First-principles data

an isolated pair of neutral P and Te atoms, lowest electronic state found, classical scattering by the repulsive part of the potential, by centre-of-mass energy by scalar-relativistic Hartree-Fock (remark: not checked against measurements) -> transport cross-section σtr at E = 100 eV 4.42 Å², transport cross-section σtr at E = 300 eV 2.57 Å², transport cross-section σtr at E = 1000 eV 1.31 Å², transport cross-section σtr at E = 3000 eV 0.624 Å²